crystal  symmetry  case  functional  result
cubic Ru$_{2}$MoSc (111) surface  #225  -  r²SCAN+rVV10  surface energy per unit area 2.53 J/m2
trigonal Nb$_{2}$YCN$_{2}$  #164  -  DFT (PBE)  net magnetic moment μ 0.00 μB per atom
Ba2Sc2Cu13  P-3m1  (0001) surface  DFT (r2SCAN)  WF 2.11 eV
NiSi$_{2}$ on silicon in the type B orientation, platinum first, with aluminum making up 1/3 of atomic plane 2 and 3 × 10²⁰ dopants per cm³  -  -  DFT (PBEsol)  work of separation (WoS) 2.30 J/m2; depth of the Fermi level in the slab's own bands 0.011 eV